DFT results

compound & case & theory & remark & result \\
\hline
amorphous InGaZnO4 bearing 6.9 OH groups per square nanometer & O atom (in F4HMoO; bonded to H and Mo, and to Ga of the surface) of the adsorbed product of the step O-MoF5* + H2O → O-MoF4(OH)* + HF (earlier: MoF6 binds at O-H and loses F as HF), coverage 0.86 per nm² & r²SCAN ΔSCF on r²SCAN+rVV10 geometries & its lab check passed, but had no case like this; one small patch, and a learned potential made the glass; the surface is metastable, as it has a lower form; the product may have lower forms & O 1s core-level binding energy (CLBE, from the surface's pre-adsorption vacuum level, aligned to one measured peak) 537.40 eV; O 1s relative binding energy (substrate line set to zero) 2.85 eV; O 1s core-level shift excluding final-state screening, relative to the same line of the substrate 1.64 eV; final-state contribution to the O 1s core-level shift relative to the substrate peak 1.21 eV \\
diamond cubic Si & N-Te pair (N_i–Te_Si), in its lowest form at each charge & hybrid DFT (HSE06) & - & ΔEf (q = +1, EF = E_VBM) at a hydrostatic volume change ΔV/V0 = -1.5% 202 meV; ΔEf (q = +1, EF = E_VBM) at a hydrostatic volume change ΔV/V0 = +1.5% -197 meV; formation energy shift for q = +1 at EF = EV under -2% in-plane biaxial strain on (001), energetically preferred orientation 318 meV; formation energy shift for q = +1 at EF = EV under +2% in-plane biaxial strain on (001), energetically preferred orientation -234 meV; change in defect formation energy at -1% strain under uniaxial stress along [110] for charge state +1, most favorable orientation, Fermi level at the VBM 93 meV; change in defect formation energy at +1% strain under uniaxial stress along [110] for charge state +1, most favorable orientation, Fermi level at the VBM -110 meV \\
Ti(CH3C(CH3)O) adsorbed on Si/Ti-terminated C54-TiSi2(131) (axes a < b < c) & - & rev-vdW-DF2 & - & carbon–oxygen bond length in the adsorbate 1.42 Å \\
otherwise clean GaAs(001)-β2(2×4) & reaction PH3(g) + Cl* → PH2* + HCl(g) (exchange with a surface group; the molecule's H atom bonds to the surface group's Cl atom, and the rest of the molecule stays on the surface) at a surface Ga atom at the trench's edge, a neighbouring As bears H, 2.55 nm² cell & r²SCAN+rVV10 & - & zero-point vibrational energy (ZPVE) correction to the barrier height, measured from the adsorbed state -0.15 eV; difference in zero-point energy between the transition state and the separated reactants -0.06 eV; ΔE_ZPE of adsorption, prior to reaction 0.08 eV; change in zero-point energy from the separated reactants to the separated products -0.03 eV \\